r²SCAN with HSE06 band edges predicts that an interstitial fluorine atom (F_{i}) in sinoite (Si2ON2) (under the most favourable growth conditions for the dopant, Δμ_F = -3.84 eV relative to the elemental phase) (remark: a lower state may be missing; not checked against measurements) has a formation energy with Fermi level at valence band top (charge +1) of 3.02 eV, a formation energy with Fermi level at valence band top (charge 0) of 3.88 eV, a formation energy with Fermi level at valence band top (charge -1) of 5.15 eV and a formation energy with Fermi level in mid gap of 1.84 eV.
r²SCAN with HSE06 band edges predicts that Hf on Y's site in rhombohedral YOF in R-3m (in the growth that favours it most, with chemical potentials relative to the elements of -0.06 eV for Hf and -1.4 eV for Y) (remark: not checked against measurements) has a formation energy with Fermi level at valence band top (charge +1) of -4.11 eV, a formation energy with Fermi level at valence band top (charge -1) of 7.66 eV and a formation energy with Fermi level in mid gap of -0.79 eV.
r²SCAN with HSE06 band edges predicts that a substitutional iron impurity at the carbon site (FeC) in zinc-blende SiC (dopant-favourable growth limit, (Δμ_Fe, Δμ_C) = (-0.17, -0.22) eV with respect to the elements) (remark: not checked against measurements) has a formation energy with Fermi level at valence band top (charge +2) of 2.73 eV, a formation energy with Fermi level at valence band top (charge +1) of 3.80 eV, a formation energy with Fermi level at valence band top (charge 0) of 5.53 eV and a formation energy with Fermi level in mid gap of 4.91 eV.
r²SCAN with HSE06 band edges gives a substitutional vanadium impurity at the zinc site in ZnO (dopant-favourable growth limit, (Δμ_V, Δμ_Zn) = (-1.91, 0) eV with respect to the elements) (remark: an unsure finite-size correction; not checked against measurements) a formation energy with Fermi level at valence band top (charge +3) of -4.54 eV.
r²SCAN+rVV10 with HSE06 band edges gives interstitial W in zinc-blende GaSb in F-43m (in the growth that favours it most, with chemical potentials relative to the elements of 0 eV for W) (remark: an unsure finite-size correction; a lower state may be missing; the defect may not keep this charge in a larger cell; not checked against measurements) a formation energy with Fermi level at valence band top (charge +3) of 4.55 eV.
HSE06 predicts that interstitial N in hexagonal La2O3 in P-3m1 (with the pure elements as reservoirs) (remark: a lower state may be missing; not checked against measurements) has a formation energy with Fermi level at valence band top (charge -1) of 6.16 eV.
r²SCAN with HSE06 band edges predicts that C on In's site in bixbyite In2O3 in Ia-3 (on the 24d site with 6 O neighbours at a mean 2.19 Å, in the growth that favours it most, with chemical potentials relative to the elements of 0 eV for C and -1.57 eV for In) (remark: not checked against measurements) has a formation energy with Fermi level at valence band top (charge +1) of -0.19 eV and a formation energy with Fermi level in mid gap of 1.11 eV.
r²SCAN with HSE06 band edges gives a substitutional indium impurity at the gallium site (InGa) in α-Ga2O3 (dopant-favourable growth limit, (Δμ_In, Δμ_Ga) = (-3.04, -3.53) eV with respect to the elements) (remark: not checked against measurements) a formation energy with Fermi level at valence band top (charge 0) of 0.65 eV and a formation energy with Fermi level in mid gap of 0.65 eV.